Simulation summary

Within WC, Cs2ZnSnTe2Se2 (space group C2) (remark: doubtful: it includes the strain energy of another functional's geometry) is found to have a mixing energy relative to Cs2ZnSnTe4 and Cs2ZnSnSe4 in the I-42m structure of 13.39 meV atom⁻¹.